Simulation summary

According to r²SCAN+rVV10, Al3 cluster on freestanding monolayer MoS2 with one in 16 top S atoms missing (lowest flat-lying form) (remark: the flat form isn't level) has a minimum Al–Al distance within the cluster of 2.63 Å, a shortest bond length to surface S of 2.43 Å, a net Bader charge of the cluster of 2.52 e, a net Hirshfeld spin moment of the cluster of 0.6 μB and a cluster–support adhesion energy, E_adh (gas-phase cluster fixed in the adsorbed geometry as reference, positive for binding) of 5.17 eV. According to r²SCAN+rVV10, aluminum cluster (n = 6) on a monolayer WSe2 support (lowest flat-lying form) (remark: the flat form isn't level) has a minimum Al–Al distance within the cluster of 2.55 Å, a shortest bond length to surface Se of 2.59 Å, a net Hirshfeld spin moment of the cluster of 1.5 μB and a cluster–support adhesion energy, E_adh (gas-phase cluster fixed in the adsorbed geometry as reference, positive for binding) of 1.67 eV. At the r²SCAN+rVV10 level, a 4-atom Al cluster on Cu(100) (lowest heaped or upright form) shows a minimum Al–Al distance within the cluster of 2.58 Å, a shortest bond length to surface Cu of 2.38 Å, a net Hirshfeld spin moment of the cluster of 0.0 μB and a cluster–support adhesion energy, E_adh (gas-phase cluster fixed in the adsorbed geometry as reference, positive for binding) of 8.42 eV. At the r²SCAN+rVV10 level, a 6-atom aluminum nucleus on the graphene surface (lowest heaped or upright form) (remark: the program warned about an electronic state) shows a minimum Al–Al distance within the cluster of 2.54 Å, a shortest bond length to surface C of 3.44 Å, a net Bader charge of the cluster of 0.06 e, a net Hirshfeld spin moment of the cluster of 2.0 μB and a cluster–support adhesion energy, E_adh (gas-phase cluster fixed in the adsorbed geometry as reference, positive for binding) of 0.48 eV. According to r²SCAN+rVV10, a 6-atom Al cluster on TiN(111), with a full layer of NH in the places of the next N (lowest flat-lying form) (remark: an idealized termination) has a minimum Al–Al distance within the cluster of 2.62 Å, a shortest bond length to surface N of 1.92 Å, a net Bader charge of the cluster of 7.53 e, a net Hirshfeld spin moment of the cluster of 0.0 μB and a cluster–support adhesion energy, E_adh (gas-phase cluster fixed in the adsorbed geometry as reference, positive for binding) of 9.12 eV. At the r²SCAN+rVV10 level, Al3 cluster on Al(111) (lowest heaped or upright form) shows a minimum Al–Al distance within the cluster of 2.64 Å, a shortest bond length to surface Al of 2.65 Å, a net Hirshfeld spin moment of the cluster of 0.0 μB and a cluster–support adhesion energy, E_adh (gas-phase cluster fixed in the adsorbed geometry as reference, positive for binding) of 4.42 eV. At the r²SCAN+rVV10 level, the Al_2 cluster on H-terminated 4H-SiC(0001) (one H per top-layer Si atom) (lowest flat-lying form) shows a minimum Al–Al distance within the cluster of 2.67 Å, a shortest bond length to surface H of 2.10 Å, a net Bader charge of the cluster of 0.20 e, a net Hirshfeld spin moment of the cluster of 1.6 μB and a cluster–support adhesion energy, E_adh (gas-phase cluster fixed in the adsorbed geometry as reference, positive for binding) of 0.56 eV. According to r²SCAN+rVV10, a 5-atom Al cluster on Ag(111) (lowest flat-lying form) has a minimum Al–Al distance within the cluster of 2.65 Å, a shortest bond length to surface Ag of 2.61 Å, a net Bader charge of the cluster of 2.37 e, a net Hirshfeld spin moment of the cluster of 0.0 μB and a cluster–support adhesion energy, E_adh (gas-phase cluster fixed in the adsorbed geometry as reference, positive for binding) of 7.83 eV. According to r²SCAN+rVV10, 4-atom aluminum nucleus on α-cristobalite SiO2(101) bearing 4.9 single (non-geminal) silanols per nm² (lowest heaped or upright form) has a minimum Al–Al distance within the cluster of 2.48 Å, a shortest bond length to surface O of 1.92 Å, a net Hirshfeld spin moment of the cluster of 0.0 μB and a cluster–support adhesion energy, E_adh (gas-phase cluster fixed in the adsorbed geometry as reference, positive for binding) of 1.18 eV. At the r²SCAN+rVV10 level, Al_4 on clean Ge(100)-p(2×2) with buckled dimers (lowest heaped or upright form) (remark: an atom lies within the surface) shows a minimum Al–Al distance within the cluster of 2.65 Å, a shortest bond length to surface Ge of 2.46 Å, a net Bader charge of the cluster of 2.92 e, a net Hirshfeld spin moment of the cluster of 0.0 μB and a cluster–support adhesion energy, E_adh (gas-phase cluster fixed in the adsorbed geometry as reference, positive for binding) of 6.59 eV. At the r²SCAN+rVV10 level, 5-atom Al nucleus on a Ta(110) substrate (lowest heaped or upright form) shows a minimum Al–Al distance within the cluster of 2.58 Å, a shortest bond length to surface Ta of 2.66 Å, a net Hirshfeld spin moment of the cluster of 0.0 μB and a cluster–support adhesion energy, E_adh (gas-phase cluster fixed in the adsorbed geometry as reference, positive for binding) of 12.01 eV.